Computed values

At the HSE06 (partly with r2SCAN force constants) + T-matrix and Boltzmann transport level, a Zr dopant on an Al site in wurtzite AlN (space group P63mc) (defect charge -1, spin moment 2 μ_B, concentration 1·10²⁰ cm⁻³, neglecting scattering by free electrons and holes) (remark: the same calculation in r2SCAN missed its lab check on dopants that give free carriers; the defect's scattering is probably a little low; leaves out scattering by the defect's spin or reorientation; from a small supercell, whose images affect the defect strongly) shows a mean phonon-defect scattering rate from the force-constant change alone (2 THz) of 0.97 ns⁻¹, a mean phonon-defect scattering rate from the force-constant change alone (3 THz) of 6.2 ns⁻¹, a mean phonon-defect scattering rate from the force-constant change alone (4 THz) of 31 ns⁻¹, a mean phonon-defect scattering rate from the force-constant change alone (6 THz) of 210 ns⁻¹, a mean phonon-defect scattering rate from the force-constant change alone (8 THz) of 130 ns⁻¹ and a mean phonon-defect scattering rate from the force-constant change alone (12 THz) of 120 ns⁻¹.